DFT results

chalcopyrite AlCuTe2 (temperature: 900, bands: hse06, carriers: electrons, doping: 19) was studied in perturbation theory (r2SCAN), where its electronic permittivity, as AMSET was given it equals 8.6.
LiPN2 (I-42d) was studied in a thermal average over PBEsol's bands (fitted to HSE06's), where its electrons' conductivity mass on HSE06's bands equals 0.435 mₑ and its holes' conductivity mass on HSE06's bands equals 1.254 mₑ.
Within DFT-r2SCAN, BeCd4Se5 (I-4) is found to have a shear modulus of 20 GPa and a Young's modulus of 54 GPa.
AgNO3 (R3c) was studied in DFT-r2SCAN, where its density equals 4.49 g/cm³, its energy above competing phases equals -64 meV/atom and its cohesive energy equals 3.53 eV/atom. As measured, AgNO3 (Pbca) has a density of 4.352 g/cm³ (given as specific gravity).
The (041) surface of Ca2NiPd2 (Cmce) (no spin) was studied in DFT-r2SCAN, where its surface energy equals 1.07 J/m².
Al2SrAs2O7 (R32) was studied in evGW0 from r2SCAN, where its least direct gap by evGW0 equals 7.54 eV.
stannite CuZn2GaSe4 (I-42m) was studied in an independent-particle absorption spectrum (r2SCAN+rVV10, shifted to HSE06's gap), where its theoretical height of the onset of absorption above the band gap equals 0.07 eV, its birefringence at 589 nm equals 0.066 and its refractive index at 589 nm equals 2.93.
BiNd3O6 (R-3) was studied in DFT-r2SCAN, where its energy of formation equals -3.02 eV per atom.
Within DFT-HSE06, Cd4BeTe5 (I-4) is found to have a theoretical least direct gap of 1.92 eV, a density of 5.65 g/cm³ and an energy above competing phases of 18 meV/atom.
Within r2SCAN+rVV10, Bi3InTe6 (Cm) is found to have a shear modulus of 15 GPa and a Young's modulus of 39 GPa.
Within DFT-r2SCAN, a Mn3Si(101) slab (I4/mmm) is found to have a surface energy of 2.11 J/m².
Within DFT-HSE06, mullite-type Al5O9B is found to have an energy of formation of -3.07 eV per atom.
Mn23Th6 (Fm-3m) was studied in DFT-r2SCAN, where its net moment equals 1.02 μB per atom.
Within DFT-r2SCAN, Ti2Zr2C3 (C2/m) is found to have a bulk modulus of 186 GPa.
a Ti3CO2(103) slab (Fddd) was studied in DFT-r2SCAN, where its surface energy equals 1.47 J/m².
Within perturbation theory (r2SCAN), In2AgAsTe2 (Cc) (temperature: 600, bands: hse06, carriers: electrons, doping: 19) is found to have an electronic permittivity, as AMSET was given it of 11.5.